Calculated properties

orthorhombic bismuth(III) selenide by HSE06 with spin-orbit coupling => bandgap calculated using HSE06 with SOC 1.00 eV, HSE06 spin-splitting energy ΔE at the VBM 0.000 meV, coefficient of the k-linear term in the valence-band-edge spin splitting calculated with HSE06 0.00 eV Å, Rashba contribution to the spin texture at the valence band edge (HSE06) 0.00 %, HSE06 spin-splitting energy ΔE at the CBM 0.000 meV, linear spin-splitting coefficient at the conduction band minimum (HSE06) 0.00 eV Å [observed: Bi2Se3 (tetradymite, R-3m): band gap = 0.27 eV (298 K)]
NbLiCs2Se4 (space group C2, No. 5) by HSE06 with spin-orbit coupling => bandgap calculated using HSE06 with SOC 2.75 eV, HSE06 spin-splitting energy ΔE at the VBM 8 meV, HSE06 spin-splitting energy ΔE at the CBM 3 meV, linear spin-splitting coefficient at the conduction band minimum (HSE06) 0.06 eV Å, relative weight of the Rashba component in the HSE06 conduction-band-edge spin texture 0.00 %, single-axis share of the spin texture at the conduction band minimum in HSE06 56 %